{"compound": "Mg7Sn", "space_group": "Fm-3m", "system": "+1% biaxial strain in the (001) plane", "method": "HSE06", "density of states within about 0.2 eV of the Fermi level [states/eV per atom]": 0.292}
{"compound": "W2ZrS2Se4", "space_group": "P3m1", "method": "LDA", "density of states within about 0.2 eV of the Fermi level [states/eV per atom]": 0.176}
{"compound": "SiIn", "space_group": "I-4m2", "method": "PBEsol", "density of states within about 0.2 eV of the Fermi level [states/eV per atom]": 0.476, "mean Fermi velocity [10⁵ m/s]": 10.44}
{"compound": "CaOsN3", "space_group": "Cmcm", "method": "LAK", "density of states within about 0.2 eV of the Fermi level [states/eV per atom]": 0.400}
{"compound": "PuMg2", "space_group": "Fd-3m", "method": "PBEsol+SOC", "density of states within about 0.2 eV of the Fermi level [states/eV per atom]": 2.396, "largest spin moment on one atom [μB]": 5.125, "largest orbital moment on one atom, in size [μB]": 2.364}
{"compound": "La2CuSi2", "space_group": "C2/m", "method": "vdW-DF-cx", "density of states within about 0.2 eV of the Fermi level [states/eV per atom]": 0.610}
{"compound": "Ta3Co5", "space_group": "Cmmm", "system": "at 4 GPa", "method": "PBEsol", "density of states within about 0.2 eV of the Fermi level [states/eV per atom]": 0.909}
{"compound": "Fe4IrGa5", "space_group": "P4/mmm", "method": "MS-PBEl", "density of states within about 0.2 eV of the Fermi level [states/eV per atom]": 0.606, "spin polarisation near the Fermi level [%]": -36.79, "largest spin moment on one atom [μB]": 1.613}
{"compound": "B2 RuAl", "space_group": "Pm-3m", "system": "+3% shear strain between [001] and [110]", "method": "PBEsol", "density of states within about 0.2 eV of the Fermi level [states/eV per atom]": 0.779, "mean Fermi velocity [10⁵ m/s]": 5.630, "energy relative to the unstrained cell [meV/atom]": 5.186, "shear stress [GPa]": 4.181}
{"compound": "NaCl-type YC", "method": "SOGGA11", "density of states within about 0.2 eV of the Fermi level [states/eV per atom]": 0.830, "mean Fermi velocity [10⁵ m/s]": 5.340, "energy relative to the Cmcm structure [meV/atom]": -40.91}
{"compound": "BaMg2AgSi", "space_group": "I4mm", "method": "PBEsol+D3(BJ)", "density of states within about 0.2 eV of the Fermi level [states/eV per atom]": 0.435}
{"compound": "Co4Pd3", "space_group": "C2/m", "system": "spins ferromagnetic", "method": "BEEF-vdW", "density of states within about 0.2 eV of the Fermi level [states/eV per atom]": 0.928, "spin polarisation near the Fermi level [%]": -73.08, "largest spin moment on one atom [μB]": 1.817}